Simulation summary

non-crystalline TeO₂, carbon interstitial defect (Cᵢ), avg. over sites by DFT-HSE06 (remark: this method failed its lab check; a learned potential made the glass) -> E(3+/2+) - E_VBM 1.36 eV, E_CBM - E(3+/2+) 2.56 eV, E(4+/2+) - E_VBM 1.84 eV, E_CBM - E(4+/2+) 2.08 eV
PbFCl-type YSF, sulfur on the fluorine site (SF) by DFT-HSE06 -> E(+/-) - E_VBM 0.99 eV, E_CBM - E(+/-) 1.29 eV